Computed values

* m-ZrO2, Si_Zr-Ga_Zr, charge -1, atom: Ga with 6 O at 1.92 to 2.09 Å, part of the defect: HSE06 ΔSCF on r2SCAN geometries (remark: such values missed their lab check, which had only other elements) Ga 2p XPS chemical shift vs. Ga on the Zr site (q = -1) -0.08 eV
* reaction MoO2(acac)2* → MoO2(CH3C(O)CC(CH3)O)(acac)* + H* on Mo(110) precovered with 4.6 NH per nm², 1.75 nm² cell, acac: acetylacetonate: harmonic transition-state theory on RPBE//rev-vdW-DF2 (remark: may be too fast, as any rise to the separated fragments isn't counted) log10 of the forward rate constant in s⁻¹ at 200 °C 7.5, log10 of the forward rate constant in s⁻¹ at 300 °C 8.5, log10 of the forward rate constant in s⁻¹ at 400 °C 9.2, log10 of the reactive uptake coefficient at 300 °C, excluding site blocking by the layer 0.0
* amorphous In-Zn-O with In:Zn = 1:2, O atom (bonded to 2 In and 2 Zn at 2.02 to 2.33 Å), defect-free, quenched sample 3: r2SCAN with semicore states (remark: such values missed their lab check; a learned potential made the glass) ¹⁷O NMR quadrupolar coupling parameter C_Q 1.57 MHz
* a-InGaZnO (In:Ga:Zn = 10:1:1), O atom (bonded to 3 In at 2.11 to 2.26 Å), defect-free, quenched sample 6: r2SCAN with semicore states (remark: such values missed their lab check; a learned potential made the glass; the sign means little, as η is near 1) ¹⁷O NMR quadrupolar coupling parameter C_Q 2.11 MHz
* AlN(10-10), with one NH2 on each top Al and one H on each top N, reaction N-H* + Ti(OiPr)4 → N-Ti(OiPr)3* + iPrOH (first ligand exchange), 0.93 nm² cell: HSE06-D3(BJ)//r2SCAN+rVV10 (remark: crowded by its periodic images) calculated thin-slab Eg at the TS including surface states 4.77 eV
* Mg atom dissolved interstitially in amorphous Y2O3, charge +2, mean over cells: r2SCAN+rVV10 on r2SCAN geometries (remark: not checked against measurements; a learned potential made the glass) energy barrier to migrate 10 Å from the most stable site 3.19 eV
* α-Al2O3 in #167, Re_Al center, charge -1, spin 1/2, about C1 symmetry, nucleus: Al with 6 O at 1.81 to 1.99 Å, 3.51 Å from the atom with the most spin: DD-PBE0 on HSE06 geometries (remark: the isotropic part lacks core polarization) isotropic component of the aluminum-27 hyperfine interaction 6.31 MHz, ²⁷Al dipolar hyperfine coupling b (A∥ = a_iso + 2b) 0.79 MHz
* cubic Si in #227, S replacing Si at a full screw dislocation, Burgers vector 1/2⟨110⟩, line along ⟨110⟩, core structure: glide set, reconstructed with a double period, one defect per 15.4 Å of line: HSE06 on r2SCAN geometries (remark: not checked against measurements) thermodynamically stable defect charge state at the core, midgap Fermi level 0.00 e, ground-state charge of the defect in bulk material away from the dislocation, EF at the middle of the band gap 1 e, (+1/0) transition level above the bulk valence band maximum for the defect at the dislocation core 0.49 eV, charge transition level ε(+2/+1) in the bulk, relative to the VBM 0.55 eV, charge transition level ε(+1/0) in the bulk, relative to the VBM 0.92 eV
* Hf adatom at a close-packed V(110) step: transition-state theory on RPBE with PBEsol's prefactor (remark: the same calculation in r2SCAN+rVV10 missed its lab check on barriers; only a scale, as the barrier is under 3 kT) terrace diffusion hop rate per path at 250 °C 8.3e+10 s⁻¹, terrace diffusion hop rate per path at 400 °C 1.5e+11 s⁻¹
* amorphous In-Ga-Zn oxide (In:Ga:Zn = 1:3:6), O atom (bonded to 2 In and 2 Zn; 2.72 Å from the defect) (the higher in coupling of 2 such) at an O vacancy holding two H (charge 0; as two H on metals; the missing O was bonded to 3 In and 1 Zn; nearest metals Zn at 2.3 Å, In at 2.3 Å, In at 2.4 Å, In at 2.5 Å and In at 3.0 Å): r²SCAN (remark: such values missed their lab check; a learned potential made the glass) ¹⁷O NMR quadrupolar coupling parameter C_Q 3.32 MHz, ηQ 0.53
* loss of one H atom from adsorbed HCOOH to the Rh(100) surface, leaving HCOO* and H*: optB88-vdW//rev-vdW-DF2 (remark: not checked against measurements) energy change of the surface reaction, each species adsorbed on its own -0.69 eV
* MgO in Fm-3m, Li on Mg's site next to N on O's site, charge 0, spin 1, about C2v symmetry, nucleus: N with 5 Mg at 2.19 to 2.25 Å and 1 Li at 2.28 Å, part of the defect and with the most spin: HSE ¹⁴N isotropic hyperfine coupling constant 11.0 MHz, ¹⁴N dipolar HFCC A_dip (A∥ = A_iso + 2A_dip) -19.4 MHz, ¹⁴N nuclear quadrupole coupling constant -7.42 MHz, quadrupolar asymmetry parameter ηQ 0.00, net spin within the atom's Voronoi cell 1.579 electrons, s-projected spin magnetization within the atom's PAW sphere 0.029 electrons
* hydroxyl-covered monoclinic HfO2(001) with a bridging OH density of 7.6 × 10¹⁴ cm⁻², C atom (bonded to 3 H and O) of intact adsorbed MeOH, coverage 0.95 per nm²: PBEsol ΔSCF on r2SCAN+rVV10 geometries (remark: not checked against measurements) C 1s binding energy shift relative to C bonded to 3 H and O in gas-phase methanol -0.46 eV
* a shorted capacitor of polar (Pca21) ZrO2 (001) between IrAl(110) electrodes, 8 cation planes thick, CsCl-type IrAl strained to fit the film, abrupt single-domain model, polarization counted from cubic fluorite: TASK on r2SCAN+rVV10 geometries (remark: the same calculation in r2SCAN+rVV10 missed its lab check; includes any change in the interface's bonding) change in the interfacial barrier EC − EF on ferroelectric switching (P away from minus toward the electrode) -0.41 eV
* a-SiO2 with 2.1 OSiMe3/nm² and 2.1 OH/nm², etch step (*O)3Si(OSi(CH3)3) + HF(g) + HF(g) → (*O)3SiF + HF(g) + Si(CH3)3(OH)(g) (HF replacing OSi(CH3)3, with a second HF as the proton's relay), at the Si that starts bonded to O at 1.59, O at 1.61, O at 1.65 and O at 1.65 Å, whose 1.59 Å bond breaks, 1.45 nm² cell: r2SCAN+rVV10 (remark: one patch of a glass that a learned potential made; one site of one small amorphous model; the product has a lower form) equilibrium length of the product's new Si-F bond 1.57 angstrom
* amorphous Ga-Zn-O with Ga:Zn = 1:5, O atom (bonded to 1 Ga and 2 Zn; 3.53 Å from the defect) at an O vacancy with one H 2.5 Å away (charge -1; as H on metal; the missing O was bonded to 1 Ga and 3 Zn; the metals nearest to the vacant site are Ga at 1.6 Å, Zn at 1.6 Å, Zn at 1.7 Å, Zn at 2.5 Å and Ga at 3.2 Å): HSE06 on r2SCAN geometries (remark: such values missed their lab check; a learned potential made the glass; metals trap two of the electrons, and in HSE06 such forms are almost never as stable as charge +1) ¹⁷O NMR quadrupolar coupling parameter C_Q 3.83 MHz
* WO2Cl2 on Si-terminated tetragonal WSi2(112) with 7.2 preadsorbed H atoms per nm², 1.24 nm² cell: r2SCAN+rVV10//rev-vdW-DF2 (remark: the same calculation in rev-vdW-DF2 missed its lab check on clean surfaces; the layer rearranges into a higher form than its reference, and a lower one may exist) adsorption energy (negative values indicate binding) -3.13 eV
* amorphous In-Ga-Zn oxide (In:Ga:Zn = 2:1:1), In atom (bonded to 6 O; 2.52 Å from the defect) at interstitial H (charge +1; as a hydroxyl; nearest metals Zn at 2.5 Å, In at 2.5 Å, Ga at 2.7 Å, In at 2.7 Å and In at 2.9 Å): r²SCAN (remark: such values missed their lab check, which had only other elements; a learned potential made the glass; includes a lasting rearrangement of the glass; the sign means little, as η is near 1) ¹¹⁵In C_Q -199 MHz, ηQ 0.98
* monoclinic Ga2O3, Ir_Ga center, charge +2, spin 1, on the Ga site with 6 O at a mean 2.00 Å, about Cs symmetry, nucleus: Ga with 6 O at 1.90 to 2.21 Å, 3.17 Å from the atom with the most spin, mean of 2 alike: HSE (remark: the isotropic part lacks core polarization) Fermi contact term for ⁶⁹Ga 14.1 MHz, b(⁶⁹Ga) (axial hf term, A∥ = a + 2b) 1.51 MHz
* unmodified RuO2 (110) surface, ordered monolayer of the thiol C4H10S (R-SH → RS* + H*, R = butyl, H* on a surface anion), 5.1 molecules per nm², 2 per cell: rev-vdW-DF2 (remark: not checked against measurements; r2SCAN+rVV10's magnetism here may be an artefact; without spin, though the layer may be magnetic) energy change per molecule on reaction of the gas with the uncoated surface (negative if energy is released) -2.11 eV, reaction energy per unit area relative to the uncoated surface and gas-phase molecules (negative = favorable) -10.7 eV/nm²
* amorphous In-Zn-O with In:Zn = 1:5, Zn atom (bonded to 4 O; 2.50 Å from the defect) at an O vacancy holding two H (charge +2; as one H on metal and a hydroxyl; the missing O was bonded to 2 In and 2 Zn; nearest metals Zn at 1.8 Å, In at 2.4 Å, In at 2.4 Å, Zn at 2.8 Å and Zn at 3.6 Å): HSE06 on r2SCAN geometries (remark: such values missed their lab check; a learned potential made the glass; the sign means little, as η is near 1) ⁶⁷Zn NQCC (C_Q) -21.0 MHz
* orthorhombic TiSi2 in #63, diffusion of interstitial nitrogen, in the fastest direction, along [001], under 1 bar of N2, as if the solution stayed dilute and no compound formed: PBEsol + harmonic transition-state theory on rescaled r2SCAN geometries and vibrations (remark: not checked against measurements; an unconverged hop may be higher) log₁₀ of the permeability Φ (atoms m⁻¹ s⁻¹) at 100 °C -9.8, log₁₀ of the permeability Φ (atoms m⁻¹ s⁻¹) at 400 °C 2.5, log₁₀ of the permeability Φ (atoms m⁻¹ s⁻¹) at 800 °C 8.3
* a-InGaZnO4 (low density, 4.75 g/cc), mean spectrum of 8 random O atoms, defect-free, quenched sample 5, 1 eV broadening, energy scale calibrated to ZnO's measured peak: r2SCAN with half a core hole (remark: such values missed their lab check; a learned potential made the glass) oxygen K-edge XAS onset (0.25 Mb cross-section threshold) 532.18 eV, E_centroid (O K-edge XAS, 528–548 eV) 538.98 eV, O K-edge absorption peak energy (single peak) 536.2 eV
* dissociation of Si(CH3)2(OC(CH3)(CHC(CH3)(O)))* into Si(CH3)(OC(CH3)(CHC(CH3)(O)))* and CH3* on Pt(111): RPBE//rev-vdW-DF2 intrinsic activation energy of the surface step, from the adsorbed reactant 0.57 eV
* gas-phase dissociative electron attachment e⁻ + NbF4(OtBu) → NbF4⁻ + OtBu: r2SCAN-D4//ωB97X-D3(BJ) (remark: not checked against measurements) thermodynamic energy threshold E_thr at 0 K 2.81 eV
* gaseous SO2Br2, name: dibromodioxosulfur: binary-encounter-Bethe (BEB) theory on G0W0 levels//ωB97X-D3(BJ) (remark: not checked against measurements) Maxwellian-averaged ionization rate coefficient at an electron temperature of 2 eV 2e-16 m³/s, Maxwellian-averaged ionization rate coefficient at an electron temperature of 3 eV 2.1e-15 m³/s, Maxwellian-averaged ionization rate coefficient at an electron temperature of 5 eV 1.5e-14 m³/s, Maxwellian-averaged ionization rate coefficient at an electron temperature of 10 eV 8.6e-14 m³/s
* AlP (F-43m) with Se on 3.12% of the P sites (7.6×10²⁰ cm⁻³), periodic array of neutral dopants, at the undoped r2SCAN lattice, site symmetry -43m: r²SCAN (remark: not checked against measurements) mean Se nearest-neighbour bond length 2.523 angstrom, shift of Se away from its nominal lattice site 0.00 angstrom, mean bond distance between the atom to be replaced and its first neighbours in the perfect host crystal 2.372 angstrom
* Ge(111) with a full layer of H, one on each top Ge atom, etch step (*Ge)GeCl3 + Cl(g) → *Ge• + GeCl4(g) (Cl• breaking the last Ge-Ge back bond; once the site has reacted with 2 HCl), 1.25 nm² cell: r2SCAN+rVV10 (remark: not checked against measurements; its electronic state is in doubt; without the halogen atom's spin-orbit coupling) energy of reaction between the separated reactants and the separated products -1.98 eV, energy of reaction from the isolated reactants to the adsorbed products, without desorption -2.35 eV
* first transition state of the OH⁻ (with N(CH3)4⁺) cleavage of the Si-Ge bond in SiH(GeH3)(OH)-GeH3, a cluster model of SiGe, in water, 3 further explicit waters, etchant at 1 mol/L, its parts already together, associative path; at this point: Si-O forms: ωB97M-V/SMD//B3LYP-D4 Wiberg bond index of the Si–Ge bond to the leaving group 0.94, IAO atomic charge at the Si centre 0.81 e, partial charge on the leaving germanium from intrinsic atomic orbital analysis 0.17 e, forming-bond Si–O Wiberg index 0.10
* GaAlSb2 in P-4m2, P on Al's site, an ordered alloy, with the pure elements as reservoirs: r2SCAN+rVV10 with HSE06 band edges (remark: not checked against measurements) defect formation energy E^f for a mid-gap Fermi level 2.11 eV, most stable charge state with the Fermi level at midgap 1 e
* non-crystalline HfOF2, reaction Hf(acac)* + 3 F* → Hf vacancy + HfF3(acac)(g) at a top Hf atom (originally bonded to 6 F), 1.39 nm² cell: rev-vdW-DF2//r2SCAN+rVV10 (remark: not checked against measurements; one site of one small amorphous model) E_des of the etch product 2.56 eV
* cubic AlCo in #221, freestanding NW (wire axis ∥ [110], D = 1.74 nm), 84 atoms per repeat, as Al42Co42: r2SCAN on rescaled PBEsol geometries largest atomic moment, m_max 1.72 μ_B, algebraically smallest magnetic moment on any atom (largest moment defined as positive) -1.71 μ_B, Σμ_i over all atoms in the 84-atom cell 7.49 μ_B